First-principles data

Compound & Symmetry & expt. & Functional & Remark & Result \\
\hline
KLi2SbSe4 & I-42m, #121 & - & GGA-PBEsol & doubtful & ⟨ε∞⟩ 5.802; long-wavelength refractive index n∞ averaged over polarisation directions 2.409 \\
tetragonal SnTiO3 & - & - & GGA-PBEsol & - & ⟨ε∞⟩ 7.109; long-wavelength refractive index n∞ averaged over polarisation directions 2.666 \\
YLuH2O2S2 & Pm, #6 & - & GGA-PBEsol & - & ⟨ε∞⟩ 5.137; long-wavelength refractive index n∞ averaged over polarisation directions 2.267 \\
Mg7ZnSeTe7 & Pmm2, #25 & - & GGA-PBEsol & - & ⟨ε∞⟩ 5.909; long-wavelength refractive index n∞ averaged over polarisation directions 2.431 \\
NaBeP & P-6m2, #187 & - & DFT-LDA & - & ⟨ε∞⟩ 7.176; long-wavelength refractive index n∞ averaged over polarisation directions 2.679 \\
Bi6O8S & R-3, #148 & - & r²SCAN & - & ⟨ε∞⟩ 6.214; long-wavelength refractive index n∞ averaged over polarisation directions 2.493 \\
TiSiO4 & F-43m, #216 & - & r2SCAN+D3(BJ) & - & ⟨ε∞⟩ 2.458; long-wavelength refractive index n∞ averaged over polarisation directions 1.568; optical birefringence (extraordinary minus ordinary) 0.000 \\
Y2Si2O7 & P43212, #96 & Y2Si2O7 (phase not stated): refractive index = 1.731 (at 589 nm, least principal value) & GGA-PBEsol & - & ⟨ε∞⟩ 3.495; long-wavelength refractive index n∞ averaged over polarisation directions 1.870; optical birefringence (extraordinary minus ordinary) -0.022 \\
NaBa3SrTa3O12 & R-3m, #166 & - & GGA-PBEsol & - & ⟨ε∞⟩ 4.767; long-wavelength refractive index n∞ averaged over polarisation directions 2.183; optical birefringence (extraordinary minus ordinary) 0.003 \\
BaGa4O7 & Pmn21 & - & DFT-LDA & - & ⟨ε∞⟩ 3.529; long-wavelength refractive index n∞ averaged over polarisation directions 1.879 \\
Mg6ZnO7 & I4/mmm & - & GGA-PBEsol & - & ⟨ε∞⟩ 3.445; long-wavelength refractive index n∞ averaged over polarisation directions 1.856 \\
Cs2PtCl2Br2 & Pmm2, #25 & - & r2SCAN+D3(BJ) & - & ⟨ε∞⟩ 2.726; long-wavelength refractive index n∞ averaged over polarisation directions 1.651 \\